Calculated properties

r2SCAN on HSE06 geometries gives C on N's site next to Ti on Al's site in wurtzite AlN in P63mc (charge -1, spin 1/2, about Cs symmetry, nucleus: Al with 4 N at 1.87 to 1.90 Å, 3.03 Å from the atom with the most spin, mean of 2 alike) (remark: the isotropic part lacks core polarization) a ²⁷Al Fermi contact coupling A_iso of 18.2 MHz and a ²⁷Al anisotropic hyperfine constant b (A∥ = a + 2b) of 0.75 MHz.